First-principles data

AgInSn [F-43m] by WC => bulk modulus B 63 GPa
ScPdSi [Pnma] by MS0 (remark: doubtful: it includes the strain energy of another functional's geometry) => E_f -0.97 eV per atom
RhNi3Al4 [P4/mmm], (110) surface, 4.1 Å film by r2SCAN+rVV10 => surface energy σ 2.10 J m-2
Mn₂Pd₃ [I4/mmm], (001)-oriented surface, 15.5 Å film by HSE06 hybrid DFT (remark: not the ground state) => calculated E_gap 0.00 eV
La₃BiSe₂ [P-3m1], I_Se, 1 in 8 by WC (remark: doubtful: it includes the strain energy of another functional's geometry) => energy of substitution 1.39 eV
MgAu₂Sn [Fm-3m] by HSE06 hybrid DFT => calculated E_gap 0.00 eV
HgMnO₃ [R-3], neutral Hg_Mn, 40-atom cell by PBE0 => calculated ε(lowest unoccupied) − ε(highest occupied) 1.862 eV, total magnetic moment per cell 1 μB, largest single-site spin moment (m_max) 2.748 μB
Y₅HfN₆ [C2/m], (010)-oriented surface, 10.1 Å film by HSE12s => calculated E_gap 0.00 eV
Bi5SbS3Te6 [Cm], sheet, 1 layer by HISS+SOC (remark: doubtful) => VBM depth below vacuum 5.53 eV
Ca₃Pd₄Bi₂ [C2/m], neutral V_Pd (9-fold site), 36-atom cell by DFT (PBEsol) => average DOS within approximately ±0.4 eV of the Fermi level 0.362 states/eV per atom
CdBiSb [P3m1], (11-20) surface, 6.4 Å film by r2SCAN meta-GGA => average DOS within approximately ±0.2 eV of the Fermi level 0.159 states/eV per atom
Nb₃ReSe₈ [Cm], free-standing 2D crystal, 1 layer by HSEsol => largest single-site spin moment (m_max) 0.671 μB
SrAuAs [P-6m2], Cu_Au (site 2 of 2), 1 in 12 by r2SCAN meta-GGA => energy of substitution 0.43 eV
La2CrAl3 [P63/mmc], (10-10) surface, 9.9 Å film by HSE06 hybrid DFT (remark: doubtful: it includes the strain energy of another functional's geometry) => surface energy σ 1.04 J m-2
Au₅Ag [Cmmm], Pd_Ag, 1 in 6 by r2SCAN meta-GGA => energy of substitution -0.19 eV
Mg3HfAu4 [P4/mmm], (110) surface, 9.1 Å film by r2SCAN+SOC => E_vac − E_F 4.09 eV
iron monoaluminide [Pm-3m], Nb_Fe, 1 in 16 by rMS-RPBEl (remark: doubtful: it includes the strain energy of another functional's geometry) => energy of substitution 0.05 eV
Bi₃Te₂Se₂ [C2/m] by DFT (PBEsol) => average DOS within approximately ±0.2 eV of the Fermi level 0.374 states/eV per atom
PbSi8C [Cm] by DFT (PBEsol) => volumetric mass density 3.788 g/cm³, mean Pb–neighbor distance (4 nearest neighbors) 2.583 Å
PtHg, (110) film, about 8 Å thick, with Mn for the outermost Hg by r2SCAN meta-GGA => average DOS within approximately ±0.2 eV of the Fermi level 0.352 states/eV per atom, spin polarization near the Fermi level -27.22 %, largest single-site spin moment (m_max) 4.522 μB
monoclinic lanthanum vanadate, As_O (site 1 of 4), 1 in 16 by LDA+U => calculated ε(lowest unoccupied) − ε(highest occupied) 0.389 eV
In3GaAl4P8 [P3m1] by HSE06 hybrid DFT => calculated largest spacing between adjacent energy levels near the Fermi level 1.673 eV, calculated ε(lowest unoccupied) − ε(highest occupied) 1.673 eV
Nb₂CuZn₃ [P6₃/mmc] by r2SCAN meta-GGA => unit cell dimension a 5.032 Å, cell parameter along the c axis 7.901 Å
La₂Cr₂CSi₂ [I4/mmm], (100)-oriented surface, 7.9 Å film by r2SCAN meta-GGA => mean nearest-neighbour (NN) spacing 2.272 Å, film thickness t from the outermost nuclear positions 6.610 Å, minimum distance between any two atoms 1.867 Å
Han purple [I4/mmm], neutral Cu_Si, 40-atom cell, from the pure elements by PET-OMat-S+D3(BJ) (machine-learned potential) => formation enthalpy 8.41 eV
HfTi₇Mo₆ [Pm] by r2SCAN meta-GGA => volumetric mass density 7.876 g/cm³, mean nearest-neighbour (NN) spacing 2.704 Å, unit cell dimension a 7.105 Å, unit-cell parameter b 4.465 Å, cell parameter along the c axis 7.775 Å, conventional-cell β 111.4 degrees
Y₃PdAl₃Si₂ [P-62m] by PET-OMat-S (machine-learned potential) => volume per atom 19.5 A^3/atom
Ti₃Pd₃Ge₂Si [P-62m], (10-10)-oriented surface, 11.3 Å film by HSE06 hybrid DFT => average DOS within approximately ±0.2 eV of the Fermi level 0.430 states/eV per atom
Sr₃Ni₄Sb₄ [I-42m], Ca_Sr, 1 in 9 by HSEsol => average DOS within approximately ±0.4 eV of the Fermi level 0.395 states/eV per atom
PdPtSn [P31m], neutral V_Sn (next to 3 Pd and 6 Pt), 27-atom cell, from the pure elements by HSE06 hybrid DFT (remark: doubtful: it includes the strain energy of another functional's geometry) => formation enthalpy 3.24 eV
Mg₂CdAg₃Cu₂ [C222] by r2SCAN meta-GGA => mean Cd–neighbor distance (12 nearest neighbors) 2.861 Å
HfNb₂B₄ [Immm] by DFT (PBEsol) => volume per atom 10.6 A^3/atom